When SiH₃SiHSiH₃ coadsorbed with a pre-existing CH₃CH(CH₃)O adlayer (4.4 per nm²) on Si-terminated C54-TiSi₂(111) (1.36 nm² surface supercell) is calculated with rev-vdW-DF2 (remark: the surface itself rearranges; an adsorbed state may be short-lived; the layer has a lower arrangement that the search missed; the search may have missed a lower arrangement of the layer), the shortest adsorbate-to-substrate Si–Ti bond distance is 2.62 Å, the shortest adsorbate-to-substrate H–Ti bond distance is 1.82 Å, the shortest Si(adsorbate)–Si(surface) bond length is 2.53 Å, the longest Si-H bond length in the adsorbate is 1.77 Å and the maximum Si-Si bond length within the adsorbate is 2.43 Å.